Simulation summary

hexagonal B<sub>4</sub>N<sub>3</sub>Sb [P-6m2, no. 187] / PBE+D3(BJ) / density ρ 3.368 g/cm^3 / mean distance to the closest neighbouring atom 1.731 Å / length of lattice vector a 2.999 Å / mean bond length between the Sb site and its 3 nearest neighbours 1.731 Å
cubic Rh-Cu compound RhCu [Pm-3m, no. 221], under an applied pressure of 12 GPa / r²SCAN / density ρ 11.39 g/cm^3 / mean distance to the closest neighbouring atom 2.507 Å / minimum Rh–neighbor distance d<sub>min</sub> 2.507 Å
rhombohedral BiK<sub>4</sub>PCl<sub>12</sub> [R-3m, no. 166] / GGA-PBEsol / density ρ 2.716 g/cm^3 / mean distance to the closest neighbouring atom 2.597 Å / length of lattice vector a 7.206 Å / length of lattice vector c 33.51 Å / mean bond length between the P site and its 6 nearest neighbours 2.160 Å
SrHfI2 [P-3m1] / GGA-PBEsol / density ρ 7.722 g/cm^3 / mean distance to the closest neighbouring atom 3.067 Å / length of lattice vector a 3.706 Å / length of lattice vector c 9.402 Å / mean bond length between the Hf site and its 6 nearest neighbours 2.948 Å
trigonal Co-Ru compound CoRu<sub>2</sub> [P-3m1, no. 164] / GGA-PBEsol / density ρ 11.61 g/cm^3 / mean distance to the closest neighbouring atom 2.557 Å / length of lattice vector a 2.619 Å / length of lattice vector c 6.285 Å / mean bond length between the Ru site and its 3 nearest neighbours 2.557 Å
monoclinic ScSb<sub>3</sub>Se<sub>3</sub>Te<sub>3</sub> [Cm, no. 8] / PBE+D3(BJ) / density ρ 6.049 g/cm^3 / mean distance to the closest neighbouring atom 2.811 Å / length of lattice vector a 19.50 Å / b lattice parameter 4.086 Å / length of lattice vector c 7.148 Å / lattice angle β of the conventional cell 96.84 degrees
hexagonal barium strontium zirconium selenide (BaSrZr<sub>2</sub>Se<sub>6</sub>) [P-6m2, no. 187] / GGA-PBEsol / density ρ 5.451 g/cm^3 / mean distance to the closest neighbouring atom 2.836 Å / length of lattice vector a 7.026 Å / length of lattice vector c 6.279 Å / mean bond length between the Se site and its 2 nearest neighbours 2.666 Å
orthorhombic zirconium hafnium niobium silicide (ZrHf<sub>2</sub>NbSi<sub>4</sub>) [Pmmm, no. 47] / GGA-PBEsol / density ρ 8.098 g/cm^3 / mean distance to the closest neighbouring atom 2.671 Å / length of lattice vector a 3.778 Å / b lattice parameter 4.675 Å / length of lattice vector c 7.588 Å / mean bond length between the Zr site and its 4 nearest neighbours 2.673 Å
orthorhombic Ta-Cu-Al compound Ta<sub>2</sub>CuAl [Pmmm, no. 47] / r²SCAN / density ρ 11.96 g/cm^3 / mean distance to the closest neighbouring atom 2.762 Å / length of lattice vector a 2.833 Å / b lattice parameter 3.991 Å / length of lattice vector c 5.556 Å / mean bond length between the Ta site and its 12 nearest neighbours 2.811 Å
trigonal bismuth sulfide (Bi<sub>2</sub>S) [P-3m1, no. 164] / PBE+D3(BJ) / density ρ 8.758 g/cm^3 / mean distance to the closest neighbouring atom 2.962 Å / length of lattice vector a 4.074 Å / length of lattice vector c 23.75 Å / d<sub>avg</sub> (S site to first-shell neighbours) 2.941 Å
WNb₂CN₂ [Immm] / GGA-PBE / density ρ 10.56 g/cm^3 / mean distance to the closest neighbouring atom 2.172 Å / length of lattice vector a 3.088 Å / b lattice parameter 4.386 Å / length of lattice vector c 9.510 Å / mean bond length between the W site and its 6 nearest neighbours 2.201 Å
rock salt TiN [Fm-3m, no. 225], ε_[001] = +0.5%, uniaxial / LDA / density ρ 5.624 g/cm^3 / mean distance to the closest neighbouring atom 2.086 Å / shortest Ti–neighbor distance in the first coordination shell 2.086 Å / maximum distance from Ti to its first-shell neighbors 2.099 Å / avg. transverse strain ε<sub>T</sub> -0.093 % [lab value: unstrained TiN (cubic, Fm-3m): density = 5.39 g/cm³ (298 K, from lattice constants)]